Simulation summary

a-In-Zn-O (cation ratio In:Zn = 5:1), In atom (bonded to 4 O and 1 H; to 5 O without the defect; 2.01 Å from the defect) at an O vacancy with one H 3.4 Å away (charge -1; as H on metal; the missing O was bonded to 3 In and 1 Zn; the metals nearest to the vacant site are In at 1.7 Å, In at 2.0 Å, In at 2.4 Å, In at 2.5 Å and Zn at 3.7 Å) by HSE06 on r2SCAN geometries (remark: such values missed their lab check, which had only other elements; a learned potential made the glass; the structure isn't a minimum in HSE06; it may ionize in a larger cell; metals trap two of the electrons, and in HSE06 such forms are almost never as stable as charge +1) -> ¹¹⁵In nuclear quadrupole coupling constant (C_Q) 142 MHz
reaction Rh(MeCp)(chd)* → Rh(cyclo[C(CH2)CHCHCHCH])(chd)* + H* on Rh(111) precovered with 1.3 (MeCp) per nm², 1.57 nm² cell, chd: 1,3-cyclohexadiene by optB88-vdW//rev-vdW-DF2 (remark: the same calculation in rev-vdW-DF2 missed its lab check on clean surfaces' barriers) -> forward activation barrier from the adsorbed reactant 0.54 eV, transition-state destabilization relative to the clean surface, both energies referenced to the gas (positive = less stable) 0.33 eV
Al1 Ru1 (space group Pm-3m, No. 221), random distribution of Si on the Al sublattice, c = 11.8/100 per lattice site, or 24% relative to Al sites only by DFT (PBEsol) -> electronic density of states at the Fermi energy, N(E_F) 0.70 states/(eV atom)
HCOOH on clean β-Si3N4(0001), coverage 0.67 per nm², reacted: split into OH (on Si) and CHO (on N and Si), 1 C-O bond opened by rev-vdW-DF2//r2SCAN+rVV10 (remark: not checked against measurements; the surface is metastable, as it has a lower form; other products may be lower) -> reactive adsorption energy relative to the gas-phase molecule (negative = exothermic) -5.54 eV
Si2 Ti1 (space group Cmcm, No. 63), iron diffusing by the vacancy mechanism, Ti-site substitution plus Ti vacancy, a < c < b cell convention by optB86b-vdW on r2SCAN geometries (remark: not checked against measurements) -> E_b(solute–vacancy), with E_b > 0 for attraction 0.07 eV
rutile (TiO2), Ni_Ti, charge -2, spin 1, about D2h symmetry, nucleus: O with 2 Ti at 1.87 Å and 1 Ni at 2.04 Å, 2.04 Å from the atom with the most spin, mean of 2 alike by r2SCAN on HSE06 geometries -> nuclear quadrupole coupling constant of ¹⁷O -2.04 MHz, Voronoi spin population of the atom 0.027 electrons
corundum (Al2O3), Cl_O-Mg_Al associate, charge +1, spin 1/2, about C1 symmetry, nucleus: Al with 6 O at 1.86 to 1.96 Å, 1.96 Å from the atom with the most spin by PBEsol on HSE06 geometries (remark: this charge is never the stable one; the isotropic part lacks core polarization) -> isotropic ²⁷Al HFCC -11.2 MHz, ²⁷Al dipolar hyperfine coupling b (A_∥ = a_iso + 2b) 0.62 MHz
reaction Al(CH3CH(CH2)CH3)(iPr-amd)* → Al(iPr-amd)* + CH3CH(CH2)CH3* on Al/Cu-terminated η2-CuAl(001) (axes b < c < a), iPr-amd: N,N'-diisopropylacetamidinate by optB88-vdW//rev-vdW-DF2 (remark: this method puts whole depositions too far uphill) -> energy of reaction with all species adsorbed separately 0.52 eV
antipolar Pbca-HfO2 with 3.12% of the host cations replaced by silicon and 3.12% by titanium, stress-free, Hf30SiTiO64 SQS supercell, one configuration by HSE06 on r2SCAN+rVV10 geometries (remark: not checked against measurements) -> relative energy with respect to the ferroelectric Pca2_1 phase 5.2 meV per formula unit
ordered Hf0.5Zr0.5O2 (space group Pc, No. 7), Sr_Hf-V_O associate, polar orthorhombic phase, Hf and Zr in alternate (001) planes, charge -1, spin 1/2, on the O site with 2 Hf and 1 Zr at a mean 2.11 Å, about C1 symmetry, nucleus: O with 2 Hf at 2.09 to 2.33 Å and 2 Zr at 2.16 to 2.24 Å, 2.24 Å from the atom with the most spin by hybrid DFT (HSE06) (remark: the sign means little, as η is near 1) -> nuclear quadrupole coupling constant of ¹⁷O -0.98 MHz, EFG asymmetry (V_xx − V_yy)/V_zz 0.91
diamond cubic Si, Bi_Si-Pt_Si associate, net magnetization 0 μB (q = +1), 1 μB (q = 0) by hybrid DFT (HSE06) (remark: the spin is unsure) -> ΔQ (+1/0) 8.28 amu^½ Å, maximum displacement of any atom between the q = +1 and q = 0 geometries 0.39 angstrom
monoclinic ZrO2 (space group P21/c), Nb on Zr's site, net spin 1 μB at charge 0 and 2 μB at charge -1 by HISS + one-dimensional multiphonon theory with HSE06 coupling (remark: from an extrapolated curve; such values missed their lab check badly, and real capture can be far faster) -> direct multiphonon-emission cross section for conduction-band electron capture at room temperature, q = 0 4.1e-15 cm²